amorphous SiO2 with a surface OH concentration of 4.1 × 10¹⁴ cm⁻², etch step (*O)3SiCl + HCl(g) → (*O)2SiCl2 + *OH (HCl breaking the Si-O back bond), Si site with initial Si-O bond lengths of 1.61, 1.62 and 1.64 Å and Si-Cl of 2.04 Å, cleavage of the 1.64 Å bond, 1.45 nm² surface cell by HSE06-D3(BJ)//r2SCAN+rVV10 (remark: r2SCAN+rVV10 missed its lab check on barriers; one patch of a glass that a learned potential made; one site of one small amorphous model; the reference surface relaxed to a lower form; the surface is metastable, as it has a lower form) -> E(TS) − E(adsorbed reactants) 1.34 eV, transition-state energy relative to the separated reactants 0.88 eV, ΔE‡_rev 1.54 eV
F-terminated Si(100)-(2×1) (one F per dimer atom), etch step (*Si)2SnF2 + HF(g) → (*Si)SnF3 + *SiH (HF breaking the Sn-Si back bond; once the site has reacted with 1 F2; Sn in place of the reacting Si atom), cell area 1.18 nm² by r2SCAN+rVV10 (remark: this method missed its lab check on barriers) -> E(TS) − E(adsorbed reactants) 1.53 eV, transition-state energy relative to the separated reactants 1.06 eV, ΔE‡_rev 1.26 eV